Computed values

Within PBEsol, P(Ga)^{×} in InGaAlP3 (P3m1, No. 156) (supercell size: 24 atoms) is found to have a computed gap between filled and empty levels of 0.000 eV.
A neutral As vacancy (site 5 of 6) in GaAlAs2 (P3m1) (36-atom cell) was studied in PBE, where its computed gap between filled and empty levels equals 0.000 eV.
Within PBE, B(Si) (site 2 of 5) in SnSi5Ge6 (P3m1, No. 156) (1 out of 20) is found to have a computed gap between filled and empty levels of 0.000 eV.
P(S) (site 1 of 2) in Mo4S2Se5Te (P3m1, No. 156) (1 out of 6) was studied in PBE+D3(BJ), where its computed gap between filled and empty levels equals 0.000 eV.
Within HSE06, In3Al6CN8 (P1, No. 1) (long dopant–dopant distance) is found to have a computed gap between filled and empty levels of 0.972 eV, a net spin moment of the cell of 2 μB and a largest spin moment on one atom of 0.403 μB.
A neutral Sc vacancy (6-fold site) in Y2Sc2AlPN4 (Imm2) (30-atom cell) was studied in BLYP, where its computed gap between filled and empty levels equals 0.000 eV.
ordered Ge0.75Si0.25 (P3m1, No. 156) was studied in LDA, where its computed gap between filled and empty levels equals 0.039 eV.
Va(Si)^{×} (next to 4 Si) in ordered Sn0.125Si0.875 (P-43m, No. 215) (supercell size: 32 atoms) was studied in rSCAN, where its computed gap between filled and empty levels equals 0.000 eV.
P(Al)^{×} in ordered Ga0.5Al0.5P (P3m1, No. 156) (supercell size: 36 atoms) was studied in r2SCAN (remark: doubtful), where its computed gap between filled and empty levels equals 0.412 eV.
Fe substituting for Al in In2AlGaSSe3 (P3m1) (1 in 4) was studied in PBE+D3(BJ), where its computed gap between filled and empty levels equals 0.000 eV.
Within HSE06, Va(O)^{×} (site 2 of 3) in TiSi3O8 (C2/m, No. 12) (supercell size: 36 atoms) is found to have a computed gap between filled and empty levels of 1.745 eV.
Within PBEsol+D3(BJ), Se substituting for Te in trigonal Te (P3121) (1 in 27) is found to have a computed gap between filled and empty levels of 0.038 eV.
Va(P)^{×} in InAlPSb (R3m, No. 160) (supercell size: 28 atoms) was studied in mBJ, where its computed gap between filled and empty levels equals 0.000 eV.
Hg(Na) in rock-salt sodium bromide (1 out of 16) was studied in PBE+D3(BJ), where its computed gap between filled and empty levels equals 0.000 eV.
Within RPBE, Va(Si)^{×} (site 9 of 11) in Ge3Si11 (Cm, No. 8) (supercell size: 56 atoms) is found to have a computed gap between filled and empty levels of 0.000 eV.
P substituting for C (site 1 of 2) in graphite (C) (P63/mmc) (1 in 36) was studied in RPBE (remark: doubtful: the moment doesn't fit the electron count, so bands are partly filled on this k-mesh), where its computed gap between filled and empty levels equals 0.000 eV.
Within PBE, Al(Si) (next to 1 Pd, 3 Pt and 5 Ti) in Ti2PtPdSi2 (Pmn21, No. 31) (1 out of 8) is found to have a computed gap between filled and empty levels of 0.000 eV.
Within AM05, a neutral Se-on-Ag antisite in Na4Ag4SeSTe2 (I4mm) (24-atom cell) is found to have a computed gap between filled and empty levels of 0.000 eV.
Within PBE+D3(BJ), indium mononitride (InN) is found to have a computed gap between filled and empty levels of 0.000 eV.
Within mBJ, S(Cl) in lithium zinc chloride (Li2ZnCl4) (I41/amd, No. 141) (1 out of 16) is found to have a computed gap between filled and empty levels of 2.961 eV.
Within revPBE+D3(BJ), In2AlAsSb2 (P3m1, No. 156) is found to have a computed gap between filled and empty levels of 0.000 eV.
Va(I)^{×} in Y2GeI2 (R-3m, No. 166) (supercell size: 35 atoms) was studied in LDA, where its computed gap between filled and empty levels equals 0.000 eV.
Ga(Cd) in wurtzite cadmium(II) telluride (25% Ga doping) was studied in LDA, where its computed gap between filled and empty levels equals 0.000 eV.
A neutral As vacancy (site 1 of 5) in In2Al3As5 (Cm) (30-atom cell) was studied in PBEsol, where its computed gap between filled and empty levels equals 0.000 eV.
As(Al)^{×} (next to 3 As and 1 P) in GaAl2PAs2 (P3m1, No. 156) (supercell size: 24 atoms) was studied in PBEsol, where its computed gap between filled and empty levels equals 0.000 eV.
A neutral Sn vacancy in SnGeTe2 (P4/mmm) (32-atom cell) was studied in PBE, where its computed gap between filled and empty levels equals 0.000 eV.
Va(Mo)^{×} in a sheet of ordered W0.5Mo0.5S2 (supercell size: 36 atoms) was studied in GFN1-xTB (tight binding), where its computed gap between filled and empty levels equals 0.578 eV.
Within PBEsol, InGaPAs (R3m, No. 160) (at a (0001) biaxial strain of +1.5%, indices referred to the ordered structure's axes) is found to have a computed gap between filled and empty levels of 0.064 eV.
Ag(Mg) (6-fold site) in α-trimagnesium dibismuthide (P-3m1, No. 164) (1 out of 18) was studied in PBEsol, where its computed gap between filled and empty levels equals 0.000 eV.
Within r²SCAN0, Li(i)^{×} in β-trisilicon tetranitride (supercell size: 28 atoms) is found to have a computed gap between filled and empty levels of 0.000 eV.
A neutral Cu interstitial in InAl2Sb3 (P3m1) (24-atom cell) was studied in PBE, where its computed gap between filled and empty levels equals 0.000 eV.
Within LDA, MnZnTe2 (R3m, No. 160) (remark: not the ground state; doubtful: the moment doesn't fit the electron count, so bands are partly filled on this k-mesh) is found to have a computed gap between filled and empty levels of 0.000 eV.